DFT results

[r2SCAN ΔSCF on r2SCAN+rVV10 geometries] clean (111) surface of iridium, surface Ir atom (bonded to 9 Ir, and to Si of the adsorbate; 0.1 Å above the adsorbate-free surface's top heavy atom) beside reacted SiH3 (split into SiH (on Ir) and 2 × H (on Ir)), adsorbate coverage of 0.98 per nm² (remark: its lab check passed, but had no case like this; other products may be lower): Ir 4f7/2 binding energy (referenced to the Fermi level, calibrated to one measured line) = 60.44 eV, Ir 4f7/2 core-level shift with respect to the substrate line = -0.37 eV, Ir 4f7/2 initial-state shift vs. the substrate line = -0.51 eV, final-state contribution to the Ir 4f7/2 core-level shift relative to the substrate peak = 0.14 eV